One H2O molecule in amorphous H₁₂Si₁₀₈ (a-Si:H, 10 at.% H) (most stable site in a single supercell, center 2.69 Å from the nearest unperturbed host atom, shortest guest–host distance d(H–H) = 1.89 Å) was studied in r²SCAN+rVV10 (remark: not checked against measurements; a learned potential made the glass; for the intact gas, which may also react with the glass), where its solution energy (from the free gas, negative if bound) equals -0.50 eV and its zero-point correction to the solution energy equals 0.03 eV. the reaction Ru(C2H5)Cp(CO)2* → Ru(CH3CH)Cp(CO)2* + H* on Ru(10-15) was studied in r²SCAN+rVV10//rev-vdW-DF2 (remark: this method puts whole depositions too far uphill), where its reaction energy (each species adsorbed separately) equals -0.67 eV. Within PBEsol, rutile TiO₂ with 2 Nd_Ti and 1 V_O per 16-f.u. cell (lowest-energy configuration found, relaxed to zero stress, space group P1, parent rutile axes with a ≤ b) (remark: the same calculation in PBEsol on the r2SCAN+rVV10 structure missed its lab check; the rutile cell is partly reconstructed; the rutile cell can't hold a distortion that may lower it) is found to have an optical permittivity along a of 6.03, an optical permittivity along b of 6.10 and an optical permittivity along c of 6.94. Within rev-vdW-DF2 on r²SCAN+rVV10 geometries, the reaction Si-O + H2O → Si-OH + H-O of one molecule with one Si-O bond in amorphous SiOCN with 11% H (modelled as Si40O40N18C10H14) (lowest found in a search over such bonds) (remark: barely checked against measurements; the glass is a bond-switching model; probably about 0.2 eV too low, to judge by coupled cluster on molecules) is found to have a transition-state energy (relative to the free gas and the empty glass) of 0.36 eV. Within PBE0-D3(BJ), the gas-phase reaction Te(tBu)2 + NH3 → Te(tBu)(NH2) + isobutane is found to have a magnitude of the transition state's imaginary frequency of 1296 cm-1, a N-H distance in the transition state (breaking bond) of 1.172 Å, a Te-C distance in the transition state (breaking bond) of 2.797 Å, a C-H distance in the transition state (forming bond) of 1.579 Å and a Te-N distance in the transition state (forming bond) of 2.168 Å. the dissociation step HCp(ad) → Cp(ad) + H(ad) on the Ni/Si termination of NiSi(111) was studied in optB88-vdW//rev-vdW-DF2 (remark: not checked against measurements), where its reaction energy (each species adsorbed separately) equals -0.37 eV. Within PBE0-D3(BJ)//ωB97X-D3(BJ), the gas-phase ion-pair formation e⁻ + AlH(NMe2)2 → AlH(NMe2)⁺ + NMe2⁻ + e⁻ (remark: not checked against measurements) is found to have a thermochemical threshold energy at 0 K of 10.05 eV. Within rev-vdW-DF2, the band of the twist of SiH2 bonded to I and O (one mode per cell) at the reacting site after the step O-H* + SiH2I2 → O-SiH2I* + HI on a-SiO₂ with 4.1 surface OH sites per nm² (computational cell 1.5 nm² in area) (remark: not checked against measurements; one small patch, and a learned potential made the glass; the product may have lower forms) is found to have an infrared intensity (per cell, field normal to the surface) of 15 km/mol. The reaction O-H* + GaMe3 → O-GaMe2* + CH4 (first ligand exchange) on hydroxylated ZnO (wurtzite) (0001), 5.6 bridging OH/nm^2 (slab model with a 1.08 nm² lateral cell) was studied in transition-state theory on HSE06-D3(BJ)//r²SCAN+rVV10 (remark: r2SCAN+rVV10 missed its lab check on barriers; a more strongly bound state lies off this path; the polar slab has an unscreened field), where its log10 of the rate constant of crossing the barrier in s⁻¹ (from the adsorbed state, 100 °C) equals -3.2, its log10 of the rate constant of crossing the barrier in s⁻¹ (from the adsorbed state, 200 °C) equals 0.2, its log10 of the rate constant of crossing the barrier in s⁻¹ (from the adsorbed state, 300 °C) equals 2.3 and its log10 of the rate constant of crossing the barrier in s⁻¹ (from the adsorbed state, 400 °C) equals 3.8. The V_Ti–F complex in TiAl (P4/mmm) (F with 4 Ti neighbors, one Al vacates its site to form the antisite Al_Ti, incl. vacancy formation, μ_F from F₂(g), μ_Ti from pure Ti) was studied in PBEsol on rescaled r²SCAN geometries (remark: not checked against measurements; run without spin, though r2SCAN would give the crystal moments), where its solution energy (without zero-point energy) equals -1.07 eV and its solution energy (with zero-point energy from r2SCAN) equals -1.05 eV. Within harmonic transition-state theory on optB88-vdW//rev-vdW-DF2, Ti(HN(CH₃)₂)(NH)* → Ti(NH)* + HN(CH₃)₂* on the N/Ti-terminated TiN(100) surface (remark: the same calculation in rev-vdW-DF2 missed its lab check on barriers) is found to have a log10 of the forward rate constant in s⁻¹ (200 °C) of 3.0, a log10 of the forward rate constant in s⁻¹ (300 °C) of 4.6, a log10 of the forward rate constant in s⁻¹ (400 °C) of 5.8 and a log10 of the backward rate constant in s⁻¹ (300 °C, per site at unit coverages) of 8.5. Within HSE06, the Ruᵢ defect in 4H-SiC (P6₃mc) (lowest-energy configuration for each charge state) (remark: not checked against measurements) is found to have a lowest principal value of the elastic dipole (positive if it expands the crystal) (charge +2, Fermi level at the valence band top) of 5.6 eV, a middle principal value of the elastic dipole (positive if it expands the crystal) (charge +2, Fermi level at the valence band top) of 21.0 eV and a highest principal value of the elastic dipole (positive if it expands the crystal) (charge +2, Fermi level at the valence band top) of 21.0 eV.